Computed values

Task: estimate the PBEsol + Landauer transport result for Ta at the (21-31) twin GB in Ru (hcp) (on Ru sites, solute coverage 3.21 atoms/nm²) (remark: the same calculation in r2SCAN missed its lab check on pure metals' clean boundaries; may not be converged).
Answer: change in specific resistance relative to the clean grain boundary 0.111 fΩ m², RA 0.878 fΩ m², R̄ 56.9 % and conductance per area from the Landauer formula 0.6485 ×10¹⁵ S/m²